First-principles data

Calculations on BaGa4O7 (P63/m) (at 600 kelvin) with r2SCAN meta-GGA yield a lattice thermal conductivity of 3.0 W/mK, a phonon thermal conductivity of the isotopically pure crystal of 3.0 W/mK, a lattice thermal conductivity including grain-boundary scattering (100 nm grains) of 2.3 W/mK, a lattice component of thermal diffusivity of 1.0 mm²/s, a heat capacity at constant volume (Cv) of 3.00 MJ/(m³ K) and a heat-capacity-weighted mean anharmonic linewidth relative to frequency (%) of 4.3. With r2SCAN+U, we obtain for MgMnSiO4 olivine a maximum phonon wavenumber of 1047 cm⁻¹, a maximum longitudinal phonon frequency at the Gamma point of 1047 cm⁻¹, a centroid of the phonon DOS of 436 cm⁻¹, a Debye temperature from the mean phonon frequency of 837 K, a width of the largest phonon bandgap of 194 cm⁻¹ and a zero-point vibrational energy of 81.1 meV per atom. Calculations on holes in AgScSeS (R3m) with HSE06 + SOC yield a largest ratio of power factor to scattering time at 300 K of 5.5 ×10¹⁰ W/(m K² s), a largest ratio of power factor to scattering time at 600 K of 19 ×10¹⁰ W/(m K² s) and a largest ratio of power factor to scattering time at 900 K of 36 ×10¹⁰ W/(m K² s). With r2SCAN meta-GGA, we obtain for Rb2O2H2SeCl4 (Cmc21) (remark: signs depend on the cell's orientation) an electronic contribution to the Pockels coefficient r51 of 0.71 pm/V, an electronic contribution to the Pockels coefficient r42 of 0.90 pm/V, an electronic contribution to the Pockels coefficient r33 of -0.24 pm/V, an electronic contribution to the Pockels coefficient r23 of 0.69 pm/V and an electronic contribution to the Pockels coefficient r13 of 0.55 pm/V. With r2SCAN+rVV10, we obtain for ordered Mg0.5Cd0.5Se (P3m1) (at 300 kelvin) a frequency ω at which the normalized cumulative κL of 100 nm grains reaches 50% of 56 cm⁻¹ and a frequency ω at which the normalized cumulative κL of 100 nm grains reaches 90% of 103 cm⁻¹. Calculations on ZnPdGaO4 (C2/m) (at 300 K) with r2SCAN meta-GGA yield a wavenumber below which vibrational modes carry 50% of the heat current of 71 cm⁻¹ and a wavenumber below which vibrational modes carry 90% of the heat current of 176 cm⁻¹. With r2SCAN + SOC, we obtain for BeSiAsP (I212121) an equilibrium electron-hole pair density of the undoped crystal at 600 K of 7.6e+14 cm⁻³ and an equilibrium electron-hole pair density of the undoped crystal at 900 K of 5.9e+16 cm⁻³. With r2SCAN meta-GGA, we obtain for MgInAlF6 (P312) a fixed-lattice dE_CBM/dT at 300 K of -0.72 meV/K, a CBM ZPR (fixed lattice) of -246 meV and a conduction band edge shift at 300 K (fixed lattice) of -403 meV. Calculations on CdZn2Te3 (Cc) with r2SCAN + SOC yield a 900 K thermoelectric power (TEP) without doping of -463 μV K⁻¹. Calculations on BaTe3O7 (P21/c) with HSE06 hybrid DFT yield an ion-clamped dielectric constant of 3.93, a refractive index of 1.98, a n_max − n_min of 0.179, a normal-incidence reflectance below the band gap of 0.108 and an electronic polarizability volume of 21.6 Å³ per formula unit. With r2SCAN meta-GGA, we obtain for MgPdTeO6 (P-31c) a static k value of 10.4. Calculations on CuCrSnS4 (Imma) (at 300 kelvin) with r2SCAN meta-GGA yield a lattice thermal conductivity of 8.5 W/mK, a phonon thermal conductivity of the isotopically pure crystal of 8.6 W/mK, a lattice thermal conductivity including grain-boundary scattering (100 nm grains) of 3.5 W/mK, a lattice component of thermal diffusivity of 4.3 mm²/s, a heat capacity at constant volume (Cv) of 1.97 MJ/(m³ K) and a heat-capacity-weighted mean anharmonic linewidth relative to frequency (%) of 1.4. Calculations on Rb2AgCl3 (Pnma) with r2SCAN+rVV10 yield a per-axis rms displacement of Rb atoms from equilibrium at 298 K of 0.156 angstrom, a per-axis rms displacement of Ag atoms from equilibrium at 298 K of 0.179 angstrom and a per-axis rms displacement of Cl atoms from equilibrium at 298 K of 0.160 angstrom. Calculations on the XPS Mg 2p3/2 signal of Mg3Nb6O11 (P-3m1) with HSE06 hybrid DFT yield a binding energy relative to the valence band maximum of 49.91 eV. Calculations on the Tl 4f core level of TlBO2 (P41) (reference: thallium, in space group 194) with r2SCAN meta-GGA yield a binding energy relative to the valence band maximum of 117.22 eV, a core-level ΔEb of -0.58 eV, an initial-state contribution to the core-level shift of -2.35 eV and a final-state screening contribution to the chemical shift of 1.77 eV. Calculations on Ag2GaAlS4 (I-4) (at 300 kelvin) with r2SCAN meta-GGA yield a frequency ω at which the normalized cumulative κL of 100 nm grains reaches 50% of 39 cm⁻¹ and a frequency ω at which the normalized cumulative κL of 100 nm grains reaches 90% of 128 cm⁻¹.